CaHgAl4Ge2 (R-3m) by r2SCAN meta-GGA => density 4.893 g/cc, average nearest-neighbor distance 2.641 Å, unit-cell parameter a 4.257 Å, lattice parameter c 32.03 Å, average nearest-neighbor distance at the 8-coordinate Hg site 2.650 Å
S1 Se4 Sn4 Sr1 (#71) by HSE06 hybrid DFT => density 5.503 g/cc, average nearest-neighbor distance 3.000 Å, unit-cell parameter a 4.272 Å, lattice parameter b 6.015 Å, lattice parameter c 21.38 Å, average nearest-neighbor distance at the 6-coordinate Sn site 3.009 Å
Cu1 Pd1 (#166) by r2SCAN meta-GGA => density 10.52 g/cc, average nearest-neighbor distance 2.631 Å, unit-cell parameter a 2.705 Å, lattice parameter c 12.70 Å, d_min(Pd–any atom) 2.631 Å
In3 La3 S4 Se2 (#1) by DFT (PBEsol) => density 5.107 g/cc, average nearest-neighbor distance 2.852 Å, unit-cell parameter a 7.278 Å, lattice parameter b 7.369 Å, lattice parameter c 7.616 Å, average nearest-neighbor distance at the 6-coordinate La site 2.913 Å
Ga2 Mn3 Ni3 (#47) by DFT (PBEsol) (remark: not the ground state) => density 8.462 g/cc, average nearest-neighbor distance 2.506 Å, unit-cell parameter a 3.737 Å, lattice parameter b 3.752 Å, lattice parameter c 6.721 Å, average nearest-neighbor distance at the 12-coordinate Mn site 2.562 Å
Al3 Fe5 (#71) by DFT (PBEsol) => density 6.719 g/cc, average nearest-neighbor distance 2.417 Å, unit-cell parameter a 5.624 Å, lattice parameter b 7.946 Å, lattice parameter c 7.968 Å, average nearest-neighbor distance at the 8-coordinate Fe site 2.433 Å
Co1 Fe1 Ge2 Y1 (#119) by r2SCAN meta-GGA => density 7.411 g/cc, average nearest-neighbor distance 2.465 Å, unit-cell parameter a 3.982 Å, lattice parameter c 9.861 Å, average nearest-neighbor distance at the 4-coordinate Fe site 2.305 Å
Li1 Mg8 Pd2 Pt4 Zn1 (#10) by r2SCAN meta-GGA => density 8.250 g/cc, average nearest-neighbor distance 2.716 Å, unit-cell parameter a 7.744 Å, lattice parameter b 4.464 Å, lattice parameter c 7.779 Å, conventional-cell β 109.4 degrees
Ir2 Mo1 Ti3 (#164) by DFT (PBEsol) => density 11.80 g/cc, average nearest-neighbor distance 2.628 Å, unit-cell parameter a 4.362 Å, lattice parameter c 10.66 Å, mean radius of the first coordination shell around the iridium site 2.815 Å
Zr3Si5C6Ge2 (P3m1) by r2SCAN+rVV10 => density 4.602 g/cc, average nearest-neighbor distance 2.012 Å, unit-cell parameter a 3.250 Å, lattice parameter c 24.91 Å, mean radius of the first coordination shell around the zirconium site 2.118 Å
K1 Sc1 Se2 (#127) by r2SCAN meta-GGA => density 3.507 g/cc, average nearest-neighbor distance 2.835 Å, unit-cell parameter a 7.893 Å, lattice parameter c 3.679 Å, average nearest-neighbor distance at the 4-coordinate Sc site 2.625 Å
C6H4O4 (#14) by HSE06+D3 => density 1.651 g/cc, average nearest-neighbor distance 1.196 Å, unit-cell parameter a 6.156 Å, lattice parameter b 3.694 Å, lattice parameter c 12.47 Å, conventional-cell β 96.19 degrees
C6H8FNS2 (#76) by HSE06+D3 => density 1.626 g/cc, average nearest-neighbor distance 1.178 Å, unit-cell parameter a 6.848 Å, lattice parameter c 15.44 Å, average nearest-neighbor distance at the 2-coordinate S site 1.802 Å
Ag2 Bi1 In4 Sb1 Se4 (#21) by r2SCAN meta-GGA => density 5.912 g/cc, average nearest-neighbor distance 2.693 Å, unit-cell parameter a 6.302 Å, lattice parameter b 18.69 Å, lattice parameter c 6.303 Å, average nearest-neighbor distance at the 4-coordinate Se site 2.669 Å
Br4 K2 Mn1 (#139) by HSE06 hybrid DFT (remark: not the ground state) => density 3.182 g/cc, average nearest-neighbor distance 2.841 Å, unit-cell parameter a 5.363 Å, lattice parameter c 16.43 Å, average nearest-neighbor distance at the 9-coordinate K site 3.623 Å
Mo1 Pd2 Ti3 (#164) by DFT (PBEsol) => density 8.261 g/cc, average nearest-neighbor distance 2.646 Å, unit-cell parameter a 4.420 Å, lattice parameter c 10.75 Å, mean radius of the first coordination shell around the palladium site 2.853 Å
Cu2 Fe5 Ni1 (#166) by DFT (PBEsol) => density 8.566 g/cc, average nearest-neighbor distance 2.439 Å, unit-cell parameter a 3.995 Å, lattice parameter c 19.56 Å, mean radius of the first coordination shell around the iron site 2.563 Å
Mo1 S4 Se2 Ti2 (#8) by r2SCAN+D3(BJ) => density 4.582 g/cc, average nearest-neighbor distance 2.425 Å, unit-cell parameter a 17.53 Å, lattice parameter b 3.351 Å, lattice parameter c 5.895 Å, conventional-cell β 90.14 degrees
KRhGeS4 (Imma) by r2SCAN meta-GGA => density 3.838 g/cc, average nearest-neighbor distance 2.434 Å, unit-cell parameter a 7.433 Å, lattice parameter b 8.367 Å, lattice parameter c 9.542 Å, average nearest-neighbor distance at the 4-coordinate K site 2.827 Å
In2 O4 Ta1 (#74) by r2SCAN meta-GGA => density 7.092 g/cc, average nearest-neighbor distance 2.114 Å, unit-cell parameter a 6.132 Å, lattice parameter b 7.634 Å, lattice parameter c 9.496 Å, mean radius of the first coordination shell around the indium site 2.470 Å
NbPt6Sn (P4/mmm) by r2SCAN meta-GGA => density 17.88 g/cc, average nearest-neighbor distance 2.782 Å, unit-cell parameter a 3.992 Å, lattice parameter c 8.052 Å, average nearest-neighbor distance at the 12-coordinate Nb site 2.787 Å
Hg3 Mg2 Si4 Sr2 Zn1 (#8) by r2SCAN meta-GGA => density 6.294 g/cc, average nearest-neighbor distance 2.702 Å, unit-cell parameter a 17.63 Å, lattice parameter b 4.356 Å, lattice parameter c 7.617 Å, conventional-cell β 115.2 degrees
N3 Ti1 Y2 (#65) by r2SCAN meta-GGA => density 5.698 g/cc, average nearest-neighbor distance 2.231 Å, unit-cell parameter a 4.725 Å, lattice parameter b 14.08 Å, lattice parameter c 4.692 Å, average nearest-neighbor distance at the 6-coordinate Y site 2.368 Å
Ca2 Ge1 S3 (#15) by r2SCAN meta-GGA => density 3.045 g/cc, average nearest-neighbor distance 2.682 Å, unit-cell parameter a 12.63 Å, lattice parameter b 5.676 Å, lattice parameter c 7.982 Å, conventional-cell β 108.4 degrees